| Formula | System | Functional | Remark | QTAIM charge of the Hf atom [e] | Summed ligand Bader charge [e] | Outward atomic displacement of Hf [angstrom] | Smallest bond length linking the hafnium atom to the surface [angstrom] | Number of bonds still linking the Hf atom to the surface |
|---|---|---|---|---|---|---|---|---|
| fluorinated monoclinic HfO2(-111), with 18.3 F per nm² | top Hf atom (originally bonded to 6 F; already out on the surface, 6.3 Å from its lattice site) carrying 2 PMe3, in a rebuilt form of the surface, 1.31 nm² cell | r2SCAN+rVV10 | a state may be metastable; the surface has many rebuilt forms, and lower ones may exist; the surface is metastable, as it has a lower form | 2.69 | 0.46 | -0.09 | 2.12 | 3 |